Computed values

amorphous phase of InGaZnO4 (270 K/ps quench), Zn atom (bonded to 4 O; 3.58 Å from the defect) at an O vacancy holding one H (charge -1; as H on metal; the missing O was bonded to 2 In, 1 Ga and 1 Zn; nearest metals Zn at 1.8 Å, In at 1.8 Å, Ga at 1.9 Å, In at 2.7 Å and Ga at 3.3 Å) | r2SCAN (remark: not checked against measurements; a learned potential made the glass; it may ionize in a larger cell; metals trap two of the electrons, and in HSE06 such forms are almost never as stable as charge +1; includes a lasting rearrangement of the glass; without the cell's charged background, about 0.2 eV higher per unit of positive charge; with the core hole its sign may differ) | initial-state contribution to the Zn 1s binding energy shift from the average over Zn atoms in the defect-free film 0.16 eV | initial-state Zn 1s core-level binding energy shift relative to the same atom in the defect-free structure 0.18 eV